r²SCAN predicts that the (10-11) surface plane of intermetallic Mg8Ag6Sn in R-3, rhombohedral (12.8 Å film) has a mean nearest-neighbor separation of 2.758 Å, a geometric slab thickness excluding atomic radii of 11.28 Å and a minimum atomic pair distance r_min of 2.706 Å.

PET-OMat-S (machine-learned potential) predicts that Zr3TiCo2Ni2Ge4 in Pm, monoclinic has a polycrystalline shear wave velocity of 3.134 km s⁻¹ and an elastic Debye temperature θD of 419.2 K.

r²SCAN predicts that the (001) surface plane of intermetallic LaZr2Sn in Cmcm, orthorhombic (4.4 Å film) has an electron affinity (EA) of 3.25 eV.

r²SCAN gives Cr substituting for Co in fluorite-type CoSi2 (1 in 8) a substitution energy E_sub of 2.30 eV.

r²SCAN gives Rb substituting for K in KHClI in Pm, monoclinic (1 in 8) a unit-cell parameter a of 4.901 Å, a lattice parameter b of 4.684 Å, a lattice parameter c of 6.670 Å, an avg. dopant–NN distance (6 neighbors) of 3.566 Å and a change in cell volume per atom of 1.211 %.

r²SCAN predicts that the (101) surface plane of intermetallic Sr2Pd in I4/mcm, tetragonal (12.7 Å film) has an electronic density of states near the Fermi level (within about 0.2 eV) of 0.544 states/eV per atom.

PET-OMAD-S+D3(BJ) (machine-learned potential) gives In6Al2Sb5PAs2 in Imm2 a longitudinal wave speed cL in a polycrystal of 3.879 km s⁻¹, a polycrystalline shear wave velocity of 2.000 km s⁻¹ and an elastic Debye temperature θD of 216.4 K.

r2SCAN+D4 gives a neutral As vacancy in La6As2P3S in C2/m (36-atom cell, from the pure elements) a ΔEf of 4.03 eV.

HSE12s gives the (110) surface of LaScZn2 in P4/mmm (9.7 Å film) a theoretical E_gap of 0.00 eV.

r2SCAN+SOC gives intermetallic Ba5AuAg4 in P4/mmm, tetragonal an electronic density of states near the Fermi level (within about 0.4 eV) of 0.789 states/eV per atom.

PBEsol predicts that HfGeO4 in P-42_1m, tetragonal has a directionally averaged hole effective mass (harmonic mean) of 1.967 m₀, a shear modulus (VRH average) of 113.5 GPa, a Young's modulus (Voigt–Reuss–Hill average) of 290.4 GPa, an elastic stiffness c11 of 282.5 GPa and an elastic stiffness c12 of 177.7 GPa.

r²SCAN predicts that a (110)-oriented film of HgSb2 (mercury antimonide) (about 10 Å thick, with Bi for the outermost Sb) has an electronic density of states near the Fermi level (within about 0.2 eV) of 0.492 states/eV per atom.